Simulation summary

Compound, Case, Method, Remark, O 1s core-level shift (CLS) from the mean O binding energy in the pristine film [eV]
a-InGaZnO4 (cooling rate 270 K/ps), "O atom (neighbours Ga at 1.91 Å (which has 4 O), Zn at 1.97 Å (4 O), Zn at 2.05 Å (5 O), In at 2.63 Å (6 O); 1.75 Å from the defect) at an O vacancy (charge +2; the missing O was bonded to 1 In, 1 Ga and 1 Zn; nearest metals Ga at 1.7 Å, Zn at 2.4 Å, In at 2.9 Å, Zn at 3.1 Å and In at 3.6 Å)", r2SCAN ΔSCF, "not checked against measurements; a learned potential made the glass; the structure isn't a minimum in HSE06; without the cell's charged background, about 0.2 eV higher per unit of positive charge", 0.49